DFT results

r²SCAN on HSE06 geometries gives S on N's site next to a vacancy of Al in wurtzite AlN (P63mc) (charge -1, spin 1/2, about C1 symmetry, nucleus: N with 4 Al at 1.88 to 1.90 Å, 2.89 Å from the atom with the most spin, the lower in isotropic coupling's size of 2 such) (remark: in a test radical the isotropic part was over 25% off the all-electron value) an isotropic ¹⁴N hyperfine coupling a of 4.38 MHz and an axial ¹⁴N hyperfine coupling b (A∥ = a + 2b) of 2.04 MHz.